DFT results

crystal, symmetry, case, method, ΔE_rxn for hydrolytic decomposition yielding H2Se [eV per H₂O]
Cd14SnSe16, Cm, anion: Se, r2SCAN+rVV10, 0.46
BeSe, "P63mc, No. 186", anion: Se, HSE06+D3, -1.01